According to LDA+U, H₂HfO₆Sb₂ in P3̄m1 has an electron effective mass of 0.52 m_e.
At the r²SCAN level, B₂N₇Sc₅ in R3m shows an electron effective mass of 0.30 m_e.
According to GGA-PBEsol, O₆Pb₂SnZr in Amm2 (-2% biaxial strain in the (001) plane) has an electron effective mass of 0.33 m_e.
According to GGA-PBEsol, Ruddlesden-Popper Sr2SnO4 in I4/mmm has an electron effective mass of 0.35 m_e.
According to GGA-PBE, YScO3 in P63/mmc (+1.6% uniaxial strain along [1-100]) has an electron effective mass of 0.94 m_e.
According to GGA-PBE, CdZrO₃ (cadmium zirconate) in R3c has an electron effective mass of 0.41 m_e.
At the r²SCAN level, HfZrO4 in Pc (-1% biaxial strain in the (100) plane) shows an electron effective mass of 1.66 m_e.
At the LDA level, InO₄ScZn in R3m shows an electron effective mass of 0.27 m_e.
According to optB88-vdW, Ba2ZrSnO6 in P4/mmm has an electron effective mass of 0.30 m_e.
At the GGA-PBEsol level, O₄SiSn in R3̄m shows an electron effective mass of 0.54 m_e.
According to TPSS, ZrGeO₄ (zirconium germanate) in Cmmm has an electron effective mass of 0.35 m_e.
At the GGA-PBE level, AsGa₄P₃ in Cm (+3% uniaxial strain along [010], other dimensions held) shows an electron effective mass of 0.07 m_e.
At the GGA-PBEsol level, B₂K₃Nb₃O₁₂ in P31m shows an electron effective mass of 0.61 m_e.
According to GGA-PBE, BiCa₄OSb in I4mm has an electron effective mass of 0.21 m_e.
According to GGA-PBEsol, LiInSe2 in Pna21 has an electron effective mass of 0.21 m_e.
At the LDA level, ilmenite-type zinc metastannate in R3̄ (+1% biaxial strain in the (0001) plane) shows an electron effective mass of 0.17 m_e.
According to LDA, HfSiO₄ (hafnium orthosilicate) in P6₃mc has an electron effective mass of 0.65 m_e.
At the RPBE level, cubic barium chloride in Fm3̄m shows an electron effective mass of 0.37 m_e.
At the GFN1-xTB (tight binding) level, 8H-silicon carbide in P6₃mc (+0.8% biaxial strain in the (0001) plane) shows an electron effective mass of 0.55 m_e. When unstrained SiC (α, wurtzite, P63mc) is measured, the electron mass is 0.6 m_e.
At the GGA-PBEsol level, Al₈AsP₇ in R3 (on the lattice of Ga8P7As) shows an electron effective mass of 0.19 m_e.
According to LDA, GeSnO3 in Amm2 has an electron effective mass of 0.36 m_e.
At the GGA-PBEsol level, BaI₂ (barium iodide) in Pnma shows an electron effective mass of 0.56 m_e.
At the GLLB-SC level, GeO₈Si₃ in Pmmm (at 15 GPa) shows an electron effective mass of 0.52 m_e.
At the PW91 level, Al₂O₃ (aluminum oxide) in R3m shows an electron effective mass of 0.36 m_e.